ruthenium metal in No. 194, randomly distributed substitutional As on Ru sites, 3.1 per 100 lattice sites
functional: PBEsol
shortest distance from As to the nearest As: 2.88 Å
shortest distance from As to the nearest Ru: 2.53 Å
shortest distance from Ru to the nearest Ru: 2.57 Å